Compound  Space group  Case  Method  Remark  Result
complex formation equilibrium [Ru(H2O)6]³⁺ + C4H4O5²⁻ ⇄ [Ru(C4H4O5)(H2O)4]⁺ + 2 H2O in aqueous medium  -  ligand, in any protonation state: L-malate  PBE0-D3(BJ)/SMD//B3LYP-D4 with 12 explicit outer waters  the same calculation in ωB97M-V/SMD missed its lab check; the method's mean absolute error on like measurements is 2.2 log units  common logarithm of the equilibrium binding constant at 25 °C 13.5
a free-standing (-101) film of 8 cation layers cut from monoclinic (P21/c) Hf0.5Zr0.5O2  -  Hf and Zr in alternate planes, at -3% biaxial strain, bare  one-shot HSE06 on r2SCAN+rVV10 orbitals and geometries  not checked against measurements  surface energy γ (mean of both faces, relative to the equally strained crystal) 1.3 J m⁻²; E − E_bulk(monoclinic P21/c, unstrained) 401.2 meV per cation; bulk energy difference ΔE (equally strained parent crystal minus unstrained monoclinic P21/c) 59.2 meV per cation
Ni3Si  Pm-3m  neutral silicon vacancy defect (VSi), referenced to elemental Si  PBEsol on rescaled r2SCAN geometries  not checked against measurements  defect formation enthalpy ΔH_f 4.1 eV
YAl3N4  Cm  Ta on Y's site, an ordered alloy  DD-RSH-CAM  -  zero-phonon line energy E_ZPL for capture of a hole by the defect with charge +1 3.36 eV; d_FC (hole capture, initial charge state +1) 0.93 eV; mean phonon energy E_ph for capture of a hole by the +1 charge state 70 meV; lower limit on the Huang–Rhys factor for hole capture by a center of charge +1 13.2; classical barrier height E_b for nonradiative h⁺ capture at q = +1 1.58 eV; vertical emission energy for radiative hole capture by the +1 state 2.43 eV
Hf0.5Zr0.5O2:Si (6.25 cat%) in the monoclinic P21/c phase  -  epitaxial constraint: polar phase (111), biaxial strain +3%, orientation of lowest energy for this phase, 1 SQS, Hf15Zr15Si2O64  r2SCAN+rVV10  -  effective coordination number of silicon 5.2; mean bond distance of Si to its bonded neighbours 1.792 angstrom; effective coordination number of hafnium 6.6; mean bond distance of Hf to its bonded neighbours 2.124 angstrom; effective coordination number of zirconium 6.6; mean bond distance of Zr to its bonded neighbours 2.135 angstrom
TiSi  Pnma  tungsten incorporated on the titanium sublattice (WTi)  GGA-PBEsol  not checked against measurements  formation energy above that of the most favorable W site, at the Ti-rich extreme where the formation energy of a native defect falls to zero 0.90 eV; formation energy above that of the most favorable W site, at the Si-rich extreme where the formation energy of a native defect falls to zero 0.00 eV; formation energy above that of the most favorable W site, for chemical potentials at the middle of their allowed range 0.00 eV
gas-phase dissociation HfCl2(OtBu) → HfCl(OtBu) + Cl  -  -  ωB97M-V//ωB97X-D3(BJ)  not checked against measurements; the spin-orbit correction may lower a closed shell slightly too much  bond dissociation energy (BDE) at 0 K 5.03 eV
amorphous HfO2 with 6.7 OH per nm²  -  (cyclopentadienyl)tris(dimethylamido)hafnium adsorbed on a full inhibitor layer of butanoic acid (bound by nPrCOOH + OH* → C4H7O2* + H2O; 5.0 per nm²), less one molecule per cell,, 1.19 nm² cell  optB88-vdW//r2SCAN+rVV10  not checked against measurements; one patch of a glass that a learned potential made  molecular adsorption energy, E(surface + molecule) − E(surface) − E(molecule) -1.26 eV